DFT results

[PET-OMat-S (machine-learned potential)] ordered Si0.5Ge0.5 [P63/mmc], -1.2% strain applied along the [11-20] axis: minimum optical phonon frequency ω_min at the Γ point (imaginary modes negative) = 64.08 cm⁻¹
[MACE-MPA-0 (machine-learned potential)] Mg3Y2Sb4 [P-43m]: minimum optical phonon frequency ω_min at the Γ point (imaginary modes negative) = 31.78 cm⁻¹
[revPBE] Mn3AlC [Pm-3m]: minimum optical phonon frequency ω_min at the Γ point (imaginary modes negative) = 210.2 cm⁻¹
[PW91] A-type Y2O3 [P-3m1]: minimum optical phonon frequency ω_min at the Γ point (imaginary modes negative) = 136.5 cm⁻¹